DFT results

Compound & Space group & Theory & Shear modulus [GPa] & Young's modulus [GPa] \\
\hline
NaCdSb & #62 & r2SCAN+rVV10 & 17 & 45 \\
cubic Laves phase TaCr2 & - & PBE & 82 & 222 \\
CrCoB2 & #26 & PBE & 168 & 419 \\
MgTaO3(OH) & #6 & r²SCAN & 87 & 214 \\
Rb5AuP2 & #166 & r2SCAN+rVV10 & 8.3 & 22 \\
BeAl3B5 & #189 & PBE & 93 & 235 \\
Pt2ZrIn & #225 & PBE & 23 & 67 \\
BaH3BO4 & #146 & r2SCAN+rVV10 & 23 & 62 \\
GdB2 & #227 & r²SCAN & 95 & 232 \\
CaAl2Se4 & #227 & r²SCAN & 14 & 38 \\
LiSO3F & #1 & r²SCAN & 3.8 & 9 \\
Na2PdC2 & #164 & r²SCAN & 21 & 56 \\
GdBeSi & #187 & r²SCAN & 82.4 & 191 \\
Eu2C6S & #164 & r²SCAN & 87 & 210 \\
FeGa2S4 & I-4 & r2SCAN+rVV10 & 21 & 56 \\
K2NiHgH6 & #225 & r2SCAN+rVV10 & 17 & 42 \\